Crystal & System & Theory & Remark & Saddle-point distance R(H···N) of the bond formed in the reaction [Å] & Saddle-point distance R(B···O) of the bond formed in the reaction [Å] & Saddle-point distance R(O···H) of the bond broken in the reaction [Å] & Saddle-point distance R(B···N) of the bond broken in the reaction [Å] \\
\hline
amorphous SiO$_2$ with 4.1 × 10¹⁴ OH groups/cm² & reaction O-H* + O-B(NMe2)2* → (O)2B(NMe2)* + HNMe2 (later ligand exchange; following O-H* + B(NMe2)3 → O-B(NMe2)2* + HNMe2; the grafted B is bonded to one O of the surface), 1.45 nm² cell & r2SCAN+rVV10 & one patch of a glass that a learned potential made & 1.05 & 2.37 & 1.73 & 1.57 \\